Simulation summary

ZnO in the NaCl (B1) structure containing 4.17% lithium and 4.17% yttrium on the metal sites, cell and ions relaxed to zero stress, single Zn44Li2Y2O48 SQS cell by HSE06 on r²SCAN+rVV10 geometries (remark: this method missed its lab check) => theoretical bandgap energy (counting any defect levels) 2.97 eV
polar orthorhombic HfO2 (space group Pca2_1) with 6.25% of the cations replaced by Al and 3.12% by W, zero stress, single Hf29Al2WO64 SQS, homogeneous polarization switching via Pbcm, O ions crossing the cation planes by HSE06 on r²SCAN+rVV10 geometries => theoretical bandgap energy (at the transition state) 4.09 eV
orthorhombic antipolar ZrO2 (space group No. 61, Pbca) containing barium on 6.25% of its cation sites and charge-balancing oxygen vacancies on 3.12% of its O sites, film constrained in plane to the (001) net of the polar phase, biaxially strained by +2%, own lowest-energy orientation, alloy modeled by one Zr30Ba2O62 SQS by HSE06 on r²SCAN+rVV10 geometries (remark: not checked against measurements) => theoretical bandgap energy (counting any defect levels) 5.30 eV
LaLuO3 with the perovskite structure, epitaxial (110) film, in-plane biaxial strain of -2%, orthorhombic Pnma by r²SCAN+rVV10 (remark: not checked against measurements; 4f levels left out) => theoretical bandgap energy 5.10 eV
superlattice of alternating (111) layers of perovskite BaTiO3 and BaZrO3, 3 and 1 cation planes in turn, stress-free, space group Cm by LDA (remark: not checked against measurements; functionals give different space groups) => theoretical bandgap energy 2.11 eV
ZrO2 (polar orthorhombic Pca2₁) doped with Gd on 12.5% of the cation sublattice and charge-balanced by vacancies on 3.12% of O sites, (001)-oriented film at +2% epitaxial strain, biaxial, one Zr28Gd4O62 special quasirandom structure, uniform switching in which polar layers become spacers and vice versa by HSE06 on r²SCAN+rVV10 geometries (remark: a more distorted form of the stress-free polar phase is lower; 4f levels left out) => theoretical bandgap energy (at the transition state) 5.01 eV
HfO2:Sn (Pca2₁, Sn on 6.25% of cation sites), (111)-oriented film at +2% epitaxial strain, biaxial, one Hf30Sn2O64 special quasirandom structure, uniform switching in which polar layers become spacers and vice versa by HSE06 on r²SCAN+rVV10 geometries => theoretical bandgap energy (at the transition state) 6.15 eV
Hf0.5Zr0.5O2 (polar orthorhombic Pca2₁) doped with Er on 6.25% of the cation sublattice and charge-balanced by vacancies on 1.56% of O sites, (111) film, εxx = εyy = -2%, single SQS cell (Hf15Zr15Er2O63), lowest unconstrained switching pathway found, 32 f.u. switched by HSE06 on r²SCAN+rVV10 geometries (remark: 4f levels left out) => theoretical bandgap energy (at the transition state) 4.79 eV
parallel (P) GaSe-type AlS on HfS2, stacked AbC BccB from bottom to top, stacking listed bottom to top, anions in uppercase, layers strained to a common in-plane lattice constant by HSE06 on r²SCAN+rVV10 geometries (remark: not checked against measurements) => theoretical bandgap energy 1.66 eV